orthorhombic SrNiCu3 (Cmcm, #63); r2SCAN meta-GGA; ε1 at 633 nm -7.0; ε″(633 nm) 15